First-principles data

1. Ru(0001), with a quarter layer of O in hcp hollows (2×2), surface Ru atom (bonded to O and 9 Ru, and to C of the adsorbate; 1.1 Å below the adsorbate-free surface's top heavy atom; one of 2 alike) beside intact adsorbed CF, coverage 0.99 per nm²: r²SCAN ΔSCF on r²SCAN+rVV10 geometries (remark: its lab check passed, but had no case like this; at best metastable, as a reacted form is lower) Ru 3d5/2 binding energy (referenced to the Fermi level, calibrated to one measured line) 280.11 eV, ΔBE(Ru 3d5/2) vs. the substrate peak 0.12 eV, initial-state contribution to the substrate-referenced ruthenium 3d5/2 binding-energy shift 0.14 eV, Ru 3d5/2 final-state shift vs. the substrate line -0.02 eV